First-principles data

We ran WC on Hf3Ta2NbN6 (No. 156) and found that its electronic density of states near the Fermi level (within about 0.4 eV) is 0.287 states/eV per atom. When the (001) facet of Ba2InO4 (No. 139) (13.2 Å film) is calculated with PBEsol, the surface energy σ is 0.5 J/m2.